We ran PBEsol on the (010) surface of MgHf3Pt2 (Pmc21) (8.0 Å film) and found that its DOS within ~0.2 eV of EF is 0.961 states/eV per atom.